Simulation summary

Crystal, Symmetry, Functional, Result
PtSiS, Pca2_1, HSE, calculated Eg (direct) 2.35 eV; calculated band-gap energy (incl. SOC) 1.84 eV
Ti2PoO6, Pbcn, r²SCANh, calculated Eg (direct) 3.83 eV; calculated band-gap energy (incl. SOC) 3.13 eV; density 6.56 g/cm^3; formation energy ΔEcp relative to the most competing phases 3 meV atom⁻¹
CoCrO3, R3c, HSE, calculated Eg (direct) 2.93 eV
In2Ga2SiTe4, C2, HSE, calculated Eg (direct) 1.71 eV